Simulation summary

In the lab, ZnSnAs2 (I-42d) shows a Young's modulus of 97.7 GPa. According to PET-OMAD-S (machine-learned potential), chalcopyrite zinc tin arsenide has a G_VRH of 29.08 GPa, a Young's modulus (Voigt–Reuss–Hill average) of 74.78 GPa, an elastic tensor component C11 of 82.15 GPa, an elastic tensor component C12 of 45.30 GPa, an elastic tensor component C13 of 45.85 GPa and an elastic tensor component C33 of 85.36 GPa.